Simulation summary

Compound & Space group & Case & Theory & Result \\
\hline
CaPd$_4$In$_2$Sn & R$\bar{3}$m & germanium-on-tin substitution, 14.3% Ge doping & HSE06 & density of states within about 0.4 eV of the Fermi level 0.268 states/eV per atom \\
Ba$_3$SrTa$_4$Ir$_4$ & I4mm & - & PBEsol & density of states within about 0.4 eV of the Fermi level 0.859 states/eV per atom; energy of mixing from SrTaIr and BaTaIr in the P4/nmm structure 3.178 meV/atom \\